- m-HfO2, F interstitial, net spin 1 μB at charge 0 and 0 μB at charge -1, in a metastable form at charge 0: DD-r2SCAN (remark: such values missed their lab check) free-to-bound emission linewidth at 0 K (electron capture in charge state 0) 0.61 eV